Crystal  Symmetry  Case  Theory  Result
La₂NiCuZn₄  #38  -  DFT-PBE  density 7.17 g/cm³; cohesive energy 3.00 eV/atom; states at Fermi level 0.41 per eV per atom
Rb₂SnAs₂  #72  -  an optimally tuned hybrid (PBE-based)  tuned share of exact exchange at short range 26.0 %; spread of the Wannier function that it's tuned on 3.43 Å²
Na3Mn2NiP3  P4/nmm  transition: Néel  r2SCAN linear response, mean field  mean-field Néel temperature by linear response 1338 K
ScTi₂Se₄  #65  -  DFT-r2SCAN  volume 21.4 Å³ per atom